β-phase Si3N4 (0001) surface with areal densities of 6.0 OH/nm² and 6.0 NH/nm², band of the antisymmetric Hf-N stretch of N bonded to two C and Hf (mixed with the rock of CH3 bonded to N; symmetric N-C stretch of CH3 bonded to N; 2 modes per cell) at the reacting site after the step O-H* + Hf(NMe2)4 → O-Hf(NMe2)3* + HNMe2, A_cell = 1.5 nm²; PBEsol (remark: not checked against measurements; the product may have lower forms); IR intensity per cell with the field normal to the surface 0.3 km/mol
Si (001) (2×1 phase, H-capped elsewhere), band of the antisymmetric Si-H stretch of SiH3 bonded to Ge (2 modes per cell) at the reacting site after the step SiH4(g) → SiH3* + H* (at the two atoms of one dimer (bare Ge and bare Ge)), A_cell = 2.4 nm²; r²SCAN+rVV10 (remark: not checked against measurements; the product may have lower forms); IR intensity per cell with the field normal to the surface 5.8 km/mol
α-cristobalite SiO2(101) surface with 4.9 single silanol groups per nm², band of the wag of SiH2 bonded to Cl and O (one mode per cell) at the reacting site after the step O-SiMe3* + SiH2Cl2 → O-SiH2Cl* + SiMe3Cl (earlier: SiMe3(NMe2) binds at O-H and loses NMe2 as HNMe2), A_cell = 1.6 nm²; PBEsol (remark: not checked against measurements; the product may have lower forms); IR intensity per cell with the field normal to the surface 32 km/mol
hydroxylated α-Al2O3(0001) with a bridging OH density of 15.3 nm⁻², band of the bend of OH bonded to two Al and Zn (mixed with the bend of OH bonded to two Al; the highest in wavenumber of 3 such; one mode per cell) at the reacting site after the step O-SiMe3* + ZnEt2 → O-ZnEt* + SiMe3Et (earlier: SiMe3(NMe2) binds at O-H and loses NMe2 as HNMe2), A_cell = 1.4 nm²; r²SCAN+rVV10 (remark: not checked against measurements; the product may have lower forms); IR intensity per cell with the field normal to the surface 0.2 km/mol
bare amorphous InGaZnO4, band of the symmetric Zn-C stretch of CH3 bonded to two Zn (one mode per cell) at the reacting site after the step AlMe2* → AlMe* + Me* (earlier: AlMe3 monomer dissociates at its bond to Me), 1.2 nm² cell; PBEsol (remark: not checked against measurements; one small patch, and a learned potential made the glass; the product may have lower forms; rough, from few k-points); IR band intensity per simulation cell (sum over both field directions parallel to the surface) 5.2 km/mol